compound, symmetry, case, functional, remark, result, expt.
Hf₃SeS₅, -, ultrathin sheet, GGA-PBE, doubtful: the cell and its end members may not have kept one structure, ΔE_mix vs. isostructural 2D HfS₂ and 2D HfSe₂ -0.116 meV/atom, -
(100)-oriented LaNi₂P₂ surface, "I4/mmm, tetragonal", film thickness 8.0 Å, GGA-PBE, -, work function φ 3.88 eV, -
Sn₂GeSi₉, "P31m, trigonal", -, MACE-MPA-0 (machine-learned potential), -, "G_Hill 38.33 GPa; Young's modulus (Voigt–Reuss–Hill average) 98.50 GPa; highest Gamma-point phonon wavenumber of the calculated cell 405.8 cm⁻¹; E_mix (ref. SnSi₃ and GeSi₃, both P3m1) -7.318 meV/atom; Hill-averaged Poisson ratio 0.285; Vickers hardness predicted by an empirical model 5.788 GPa", -
(001)-oriented Li₄NF surface, "I4₁/a, tetragonal", film thickness 4.9 Å, GGA-PBEsol, -, mean nearest-neighbour (NN) spacing 1.884 Å; z_max − z_min of the slab's atomic positions 4.019 Å; separation of the closest pair of atoms 1.867 Å, -
(100)-oriented Fe₂Ni₃ surface, "C2/m, monoclinic", film thickness 3.6 Å, GGA-PBE, -, magnetic moment 1.57 μ_B/atom, -
rock-salt PbSe, -, -, GGA-PBE, -, G_Hill 27.22 GPa; Young's modulus (Voigt–Reuss–Hill average) 68.38 GPa; C11 115.4 GPa; C12 12.34 GPa; C44 17.23 GPa; Hill-averaged Poisson ratio 0.256, "shear modulus 25.9 GPa (clausthalite), Young's modulus 65.2 GPa (rock salt, ultrasonic sound velocity), C11 117.8 GPa (cubic, single crystal, 298 K), C12 19.8 GPa (rock salt, 195.8 K), C44 15.9 GPa (rock salt, 298 K), Poisson's ratio 0.29 (300 K, from measured sound speeds, ultrasonic pulse-echo)"
(112̄0)-oriented InF₃ surface, "R3̄c, rhombohedral", film thickness 10.8 Å, LDA, -, E_vac − E_CBM 7.13 eV, -
IrCoCu₂Al₄, "P4mm, tetragonal", -, revPBE, -, electronic DOS in a window of about ±0.4 eV centered on the Fermi energy 0.295 states/eV per atom; spin polarization around the Fermi energy 7.21 %; maximum spin magnetic moment on a single atom 0.709 μB, -